HSE gives an O atom (bonded to 3 Al at 1.77 to 1.84 Å; 2.6 Å from the defect's centre; 3.8 Å into the amorphous Al2O3 from the other interface) at an O vacancy (charge +2; 5.2 Å into the amorphous Al2O3 from the interface) in a stack of amorphous ZrO2 on an amorphous Al2O3 substrate (remark: one small model of the interface; includes a wider rearrangement of the stack) a ground-state O partial charge from intrinsic atomic orbitals of -0.91 e. HSE gives an O atom (bonded to 2 Si at 1.64 to 1.66 Å with an angle of 131°; 5.0 Å from the defect's centre; 1.5 Å into the amorphous SiO2 from the interface) at interstitial H (charge +1; 0.3 Å into the β-Ga2O3 from the interface) in a stack of non-crystalline SiO2 on the (-201) plane of beta-phase Ga2O3 (remark: one small model of the interface; a lower structure may be missing) a ground-state O partial charge from intrinsic atomic orbitals of -0.90 e. HSE predicts that an O atom (bonded to 1 Si at 1.68 Å and 2 In at 2.11 to 2.29 Å; 2.8 Å from the defect's centre; 0.3 Å into the amorphous SiO2 from the interface) at an O vacancy with added Cl (charge +1; 1.5 Å into the amorphous InGaZnO4 from the interface) in a stack of amorphous SiO2 on an amorphous InGaZnO4 substrate (remark: one small model of the interface) has a ground-state O partial charge from intrinsic atomic orbitals of -0.87 e. HSE gives an O atom (bonded to 3 Zn at 1.97 to 2.10 Å and 1 In at 2.10 Å; 2.9 Å from the defect's centre; 2.9 Å into the amorphous InGaZn4O7 from the interface) at an O vacancy with added N (charge -1; 2.1 Å into the amorphous InGaZn4O7 from the interface) in a stack of amorphous Al2O3 on an amorphous InGaZn4O7 substrate (remark: one small model of the interface) a ground-state O partial charge from intrinsic atomic orbitals of -1.24 e. HSE gives an O atom (bonded to 1 H at 0.97 Å and 3 Al at 1.91 to 1.99 Å; bonded to the added H; 4.6 Å into the amorphous Al2O3 from the interface) at an O vacancy with added H and F (charge +2; 1.5 Å into the amorphous Al2O3 from the interface) in a stack of amorphous Al2O3 on an amorphous In3GaZn2O8 substrate (remark: one small model of the interface; includes a wider rearrangement of the stack) a ground-state O partial charge from intrinsic atomic orbitals of -0.73 e. HSE predicts that an O atom (bonded to 1 Si at 1.57 Å and 1 Hf at 1.96 Å with an angle of 158°; 4.3 Å from the defect's centre; 0.8 Å into the amorphous SiO2 from the interface) at interstitial H (charge -1; 0.5 Å into the amorphous SiO2 from the interface) in a stack of HfO2 (monoclinic, (001) orientation) on SiO2 (amorphous) (remark: one small model of the interface) has a ground-state O partial charge from intrinsic atomic orbitals of -0.84 e. HSE gives an O atom (bonded to 3 Al at 1.77 to 2.00 Å; 2.2 Å from the defect's centre; 5.4 Å into the amorphous Al2O3 from the other interface) at an O vacancy (charge +2; 5.1 Å into the amorphous Al2O3 from the interface) in a stack of amorphous Al2O3 on amorphous InGaZnO4 (remark: one small model of the interface; includes a wider rearrangement of the stack) a ground-state O partial charge from intrinsic atomic orbitals of -0.87 e. HSE gives an O atom (bonded to 2 Si at 1.59 to 1.70 Å with an angle of 134°; 1.8 Å from the defect's centre; 2.1 Å into the amorphous SiO2 from the interface at the C face (000-1) of 4H-SiC) at an O vacancy (charge +2; 1.5 Å into the amorphous SiO2 from the interface at the C face (000-1) of 4H-SiC) in a stack of nitrided SiO2 film on the polar 4H-SiC surfaces (remark: one small model of the interface) a ground-state O partial charge from intrinsic atomic orbitals of -0.87 e.